First-principles data

We ran DFT-r2SCAN on the 10 O atoms (those within 4 Å of the defect) at an O vacancy holding one H (charge +1; as H on metal; the missing O was bonded to 2 In and 1 Ga; nearest metals Ga at 1.7 Å, In at 2.1 Å, Zn at 3.3 Å, In at 3.4 Å and In at 3.6 Å) in amorphous InGaZnO4 of low density (4.75 g/cm³) (remark: not checked against measurements; a learned potential made the glass; includes a lasting rearrangement of the glass; without the cell's charged background, about 0.2 eV higher per unit of positive charge) and found that its mean O 1s binding energy shift in the initial-state approximation, relative to the same atoms without the defect is 0.15 eV.